Simulation summary

formula, system, theory, remark, result
a-InGaZnO (In:Ga:Zn = 1:2:1), "O atom (neighbours Zn at 1.98 Å (which has 4 O), Zn at 2.00 Å (4 O), In at 2.17 Å (6 O), In at 2.22 Å (5 O); 2.65 Å from the defect) at interstitial H (charge -1; as H on metal; nearest metals In at 1.8 Å, Ga at 2.2 Å, Ga at 2.7 Å, Zn at 3.1 Å and In at 3.1 Å)", r2SCAN meta-GGA, such values missed their lab check; a learned potential made the glass; usually not the lowest form at this charge, C_Q(¹⁷O) 2.70 MHz; electric field gradient asymmetry parameter 0.35
amorphous InGaZnO4 of low density (4.75 g/cm³), "O atom (bonded to 1 In and 2 Ga; 2.99 Å from the defect) at an O vacancy (charge 0; the missing O was bonded to 1 In and 2 Ga; nearest metals In at 1.6 Å, Ga at 1.6 Å, Ga at 2.5 Å, Ga at 3.3 Å and Ga at 3.6 Å)", r2SCAN meta-GGA, "such values missed their lab check; a learned potential made the glass; includes a lasting rearrangement of the glass; the sign means little, as η is near 1", C_Q(¹⁷O) 5.17 MHz; electric field gradient asymmetry parameter 0.97
amorphous In-Ga-Zn oxide (In:Ga:Zn = 10:1:1), "O atom (bonded to 4 In; 1.57 Å from the defect) at interstitial H (charge -1; as a hydroxyl; nearest metals In at 2.6 Å, In at 2.7 Å, In at 2.7 Å, In at 2.8 Å and In at 2.9 Å)", HSE06 on r²SCAN geometries, "such values missed their lab check; a learned potential made the glass; it may ionize in a larger cell; metals trap two of the electrons, and in HSE06 such forms are almost never as stable as charge +1", C_Q(¹⁷O) -2.82 MHz
amorphous In-Zn-O with In:Zn = 1:2, "O atom (bonded to 1 In and 3 Zn at 1.96 to 2.18 Å), defect-free, quenched sample 1", HSE06 on r²SCAN geometries, such values missed their lab check; a learned potential made the glass, C_Q(¹⁷O) 1.81 MHz
amorphous In-Ga-Zn oxide (In:Ga:Zn = 3:1:2), "O atom (bonded to 2 In and 1 Ga; 3.78 Å from the defect) at an O vacancy holding one H (charge +1; as H on metal; the missing O was bonded to 2 In and 2 Zn; nearest metals Zn at 1.9 Å, In at 2.1 Å, In at 2.9 Å, Zn at 3.1 Å and Ga at 3.1 Å)", LAK on r²SCAN geometries, such values missed their lab check; a learned potential made the glass, C_Q(¹⁷O) 5.18 MHz
amorphous In-Ga-Zn oxide (In:Ga:Zn = 1:3:2), "O atom (bonded to 1 In, 1 Ga and 2 Zn; 3.68 Å from the defect) at interstitial H (charge +1; as a hydroxyl; nearest metals Zn at 2.5 Å, In at 2.7 Å, Zn at 2.8 Å, Ga at 3.0 Å and Zn at 3.0 Å)", HSE06 on r²SCAN geometries, such values missed their lab check; a learned potential made the glass, C_Q(¹⁷O) 2.50 MHz
amorphous In-Ga-Zn oxide (In:Ga:Zn = 5:1:3), "O atom (bonded to 4 In at 2.15 to 2.22 Å) (the highest in coupling of 3 such), defect-free, quenched sample 1", r2SCAN meta-GGA, such values missed their lab check; a learned potential made the glass, C_Q(¹⁷O) 2.63 MHz; electric field gradient asymmetry parameter 0.70
amorphous Ga-Zn-O with Ga:Zn = 1:1, "O atom (bonded to 2 Ga and 2 Zn; 2.64 Å from the defect) at an O vacancy (charge +2; the missing O was bonded to 1 Ga and 3 Zn; nearest metals Ga at 2.5 Å, Zn at 2.6 Å, Zn at 2.7 Å, Zn at 2.8 Å and Ga at 3.6 Å)", r2SCAN meta-GGA, such values missed their lab check; a learned potential made the glass; includes a lasting rearrangement of the glass, C_Q(¹⁷O) -4.60 MHz; electric field gradient asymmetry parameter 0.87
a-InGaZnO (In:Ga:Zn = 2:1:1), "O atom (bonded to 2 Ga and 2 Zn at 1.85 to 2.12 Å), defect-free, quenched sample 7", r²SCAN with semicore states, such values missed their lab check; a learned potential made the glass, C_Q(¹⁷O) -3.19 MHz
amorphous Ga-Zn oxide (Ga:Zn = 1:5), "O atom (bonded to 2 Ga and 2 Zn; 3.05 Å from the defect) at an O vacancy holding one H (charge -1; as H on metal; the missing O was bonded to 1 Ga and 3 Zn; nearest metals Zn at 1.4 Å, Zn at 1.9 Å, Zn at 2.0 Å, Ga at 2.3 Å and Zn at 3.3 Å)", r2SCAN meta-GGA, "such values missed their lab check; a learned potential made the glass; it may ionize in a larger cell; metals trap two of the electrons, and in HSE06 such forms are almost never as stable as charge +1", C_Q(¹⁷O) 2.81 MHz; electric field gradient asymmetry parameter 0.82
a-InGaZnO (In:Ga:Zn = 3:1:1), "O atom (bonded to 4 In; 2.98 Å from the defect) at an O vacancy (charge 0; the missing O was bonded to 3 In; nearest metals In at 1.9 Å, In at 1.9 Å, In at 2.0 Å, Ga at 3.5 Å and In at 3.8 Å)", HSE06 on r²SCAN geometries, such values missed their lab check; a learned potential made the glass, C_Q(¹⁷O) 0.99 MHz
amorphous In-Zn oxide (In:Zn = 1:1), "O atom (bonded to 4 In at 2.17 to 2.32 Å), defect-free, quenched sample 2", LAK on r²SCAN geometries, such values missed their lab check; a learned potential made the glass, C_Q(¹⁷O) -0.73 MHz